Computed values

[transition-state theory on rev-vdW-DF2//r²SCAN+rVV10] clean (110) surface of tungsten, reaction [C2H3O2]* + Mo(CO)6 → [C2H3O2]Mo(CO)5* + CO at a full inhibitor layer of acetic acid (bound by AcOH → C2H3O2* + ½ H2; 7.4 per nm²), lateral cell area 1.48 nm², under 10 Pa of gas (remark: not checked against measurements; with estimated vibrations): log10 of net reaction events per site per second at 150 °C, disregarding competing reactions = -15.5, log10 of net reaction events per site per second at 250 °C, disregarding competing reactions = -13.0, log10 of net reaction events per site per second at 350 °C, disregarding competing reactions = -11.3
[transition-state theory on optB88-vdW//r²SCAN+rVV10] OH-terminated amorphous Al₂O₃ (7.2 OH nm⁻²), reaction O-H* + SiH3Cl → O-SiH2Cl* + H2, lateral cell area 1.11 nm², under 10 Pa of gas (remark: r2SCAN+rVV10 missed its lab check on sticking probabilities; a higher saddle may lie on the way; includes a surface proton's move; one patch of a glass that a learned potential made; other bonds change too; the slab has a lower form; with estimated vibrations): log10 of net reaction events per site per second at 150 °C, disregarding competing reactions = -0.8, log10 of net reaction events per site per second at 250 °C, disregarding competing reactions = -0.7, log10 of net reaction events per site per second at 350 °C, disregarding competing reactions = -0.6, log10 of net reaction events per site per second at 450 °C, disregarding competing reactions = -0.5
[transition-state theory on rev-vdW-DF2//r²SCAN+rVV10] clean (0001) surface of ruthenium, reaction [C4H10O3P]H* + RuCp2 → [C4H10O3P]Ru(C5H5)* + CpH (RuCp2 = bis(cyclopentadienyl)ruthenium) at a full inhibitor layer of butylphosphonic acid (bound by BuPO3H2 → PC4H10O3* + ½ H2; 5.7 per nm²), lateral cell area 1.57 nm², under 10 Pa of gas (remark: not checked against measurements; from a constrained structure, not a true saddle; the final products' energy is unknown; the reference layer relaxed to a lower form; with estimated vibrations): log10 of net reaction events per site per second at 150 °C, disregarding competing reactions = -87.0, log10 of net reaction events per site per second at 250 °C, disregarding competing reactions = -70.4, log10 of net reaction events per site per second at 350 °C, disregarding competing reactions = -59.1
[transition-state theory on rev-vdW-DF2//r²SCAN+rVV10] clean (110) surface of molybdenum, reaction [C5H7O2]* + Mo(NtBu)2(NMe2)2 → NMe2* + [C5H7O2]Mo(NtBu)2(NMe2)* (Mo(NtBu)2(NMe2)2 = bis(tert-butylimido)bis(dimethylamido)molybdenum) at a full inhibitor layer of acetylacetone (enol) (bound by Hacac → C5H7O2* + ½ H2; 3.3 per nm²), less one molecule per cell,, lateral cell area 1.54 nm², under 10 Pa of gas (remark: not checked against measurements; from a constrained structure, not a true saddle; the product can fall back, so it assumes a further step that takes 1 s; with estimated vibrations): log10 of net reaction events per site per second at 150 °C, disregarding competing reactions = -24.4, log10 of net reaction events per site per second at 250 °C, disregarding competing reactions = -23.5, log10 of net reaction events per site per second at 350 °C, disregarding competing reactions = -22.8
[transition-state theory on r²SCAN+rVV10] amorphous Si3N4 with 4.3 NH2 and 4.3 NH per nm², reaction NH2* + OctSH → C8H17S* + NH3 (OctSH = 1-octanethiol), 2.33 nm² cell, gas at 10 Pa (remark: this method missed its lab check on sticking probabilities; its edge-sharing tetrahedra may be unusually reactive; one patch of a glass that a learned potential made; the slab has a lower form): log10 of net reaction events per site per second at 150 °C, disregarding competing reactions = -5.8, log10 of net reaction events per site per second at 250 °C, disregarding competing reactions = -5.3, log10 of net reaction events per site per second at 350 °C, disregarding competing reactions = -5.0, log10 of net reaction events per site per second at 450 °C, disregarding competing reactions = -4.8
[transition-state theory on ωB97M-V//r²SCAN+rVV10] SiOCH, modeled as methylated amorphous SiO₂ with 2.8 Si-CH₃ and 1.4 OH per nm², reaction O-H* + HfCp(NMe2)3 → O-Hf(C5H5)(NMe2)2* + HNMe2 (HfCp(NMe2)3 = (cyclopentadienyl)tris(dimethylamido)hafnium), lateral cell area 1.45 nm², under 10 Pa of gas (remark: r2SCAN+rVV10 missed its lab check on sticking probabilities; one patch of a glass that a learned potential made; the slab may have a lower form): log10 of net reaction events per site per second at 150 °C, disregarding competing reactions = 4.1, log10 of net reaction events per site per second at 250 °C, disregarding competing reactions = 4.0, log10 of net reaction events per site per second at 350 °C, disregarding competing reactions = 3.4, log10 of net reaction events per site per second at 450 °C, disregarding competing reactions = 2.6
[transition-state theory on r²SCAN+rVV10] bare C54-TiSi2(001), reaction Hf(NMe2)4 → Hf(NMe2)3* + NMe2* (Hf(NMe2)4 = tetrakis(dimethylamido)hafnium) at a full inhibitor layer of butylphosphonic acid (bound by BuPO3H2 → PC4H10O3* + H*; 3.8 per nm²), 1.57 nm² cell, gas at 10 Pa (remark: not checked against measurements; from a constrained structure, not a true saddle; other bonds change too; the slab has a lower form; the top may be a constrained point on the way into the layer; with estimated vibrations): log10 of net reaction events per site per second at 150 °C, disregarding competing reactions = -21.3, log10 of net reaction events per site per second at 250 °C, disregarding competing reactions = -18.6, log10 of net reaction events per site per second at 350 °C, disregarding competing reactions = -16.7
[transition-state theory on optB88-vdW//r²SCAN+rVV10] bare TiN(100), reaction RuO4 → RuO3* + O* at a full inhibitor layer of ethanol (bound by EtOH → C2H5O* + ½ H2; 6.7 per nm²), 1.78 nm² cell, gas at 10 Pa (remark: not checked against measurements; a higher saddle may lie on the way; a surface atom is drawn up, over an unknown barrier; from a constrained structure, not a true saddle; its electronic state is in doubt; the adsorbed precursor is ionized, so this holds only at about one per cell; with estimated vibrations): log10 of net reaction events per site per second at 150 °C, disregarding competing reactions = 4.3, log10 of net reaction events per site per second at 250 °C, disregarding competing reactions = 4.3, log10 of net reaction events per site per second at 350 °C, disregarding competing reactions = 4.2
[transition-state theory on rev-vdW-DF2//r²SCAN+rVV10] clean (0001) surface of cobalt, reaction [C5H7O2]* + Hf(NMe2)4 → NMe2* + [C5H7O2]Hf(NMe2)3* (Hf(NMe2)4 = tetrakis(dimethylamido)hafnium) at a full inhibitor layer of acetylacetone (enol) (bound by Hacac → C5H7O2* + ½ H2; 2.7 per nm²), less one molecule per cell,, lateral cell area 1.47 nm², under 10 Pa of gas (remark: not checked against measurements; from a constrained structure, not a true saddle; the product can fall back, so it assumes a further step that takes 1 s; with estimated vibrations): log10 of net reaction events per site per second at 150 °C, disregarding competing reactions = -11.3, log10 of net reaction events per site per second at 250 °C, disregarding competing reactions = -12.6, log10 of net reaction events per site per second at 350 °C, disregarding competing reactions = -13.6
[transition-state theory on optB88-vdW//r²SCAN+rVV10] H-passivated Si(100)-2×1 with each dimer atom bonded to one H, reaction Si-H* + HfCp2Cl2 → Si-Cl* + HfH(C5H5)2Cl (HfCp2Cl2 = dichlorobis(cyclopentadienyl)hafnium), lateral cell area 1.18 nm², under 10 Pa of gas (remark: r2SCAN+rVV10 missed its lab check on sticking probabilities): log10 of net reaction events per site per second at 150 °C, disregarding competing reactions = -8.9, log10 of net reaction events per site per second at 250 °C, disregarding competing reactions = -7.5, log10 of net reaction events per site per second at 350 °C, disregarding competing reactions = -6.6, log10 of net reaction events per site per second at 450 °C, disregarding competing reactions = -5.8
[transition-state theory on rev-vdW-DF2//r²SCAN+rVV10] amorphous WO3 with 4.1 OH per nm² (a model of tungsten's native oxide), reaction O-H* + SiMe3(NMe2) → O-SiMe3* + HNMe2 (SiMe3(NMe2) = (dimethylamino)trimethylsilane), 1.46 nm² cell, gas at 10 Pa (remark: this method missed its lab check on sticking probabilities; a higher saddle may lie on the way; a lower path may exist; no saddle was found; one patch of a glass that a learned potential made; with estimated vibrations): log10 of net reaction events per site per second at 150 °C, disregarding competing reactions = 4.3, log10 of net reaction events per site per second at 250 °C, disregarding competing reactions = 4.0, log10 of net reaction events per site per second at 350 °C, disregarding competing reactions = 3.4, log10 of net reaction events per site per second at 450 °C, disregarding competing reactions = 2.9
[transition-state theory on r²SCAN+rVV10] OH-terminated amorphous HfO₂ (6.7 OH nm⁻²), reaction O-[C6H11]* + HfCl4 → O-HfCl3* + [C6H11]Cl at a full inhibitor layer of 3-hexyne (bound by hexyne + H* → C6H11*; 2.5 per nm²), less one molecule per cell,, lateral cell area 1.19 nm², under 10 Pa of gas (remark: not checked against measurements; one patch of a glass that a learned potential made; with estimated vibrations): log10 of net reaction events per site per second at 150 °C, disregarding competing reactions = -9.4, log10 of net reaction events per site per second at 250 °C, disregarding competing reactions = -5.1, log10 of net reaction events per site per second at 350 °C, disregarding competing reactions = -2.2